First-principles data

formula & symmetry & system & method & result \\
\hline
Ta$_2$NbMo$_3$ & P4/mmm, No. 123 & (1 1 0) facet, film thickness 9.0 Å & PET-OMat-S (machine-learned potential) & surface energy 2.58 J/m2 \\
Sc2ZrAlSi & P4/mmm & - & DFT-r2SCAN & bulk modulus 75 GPa \\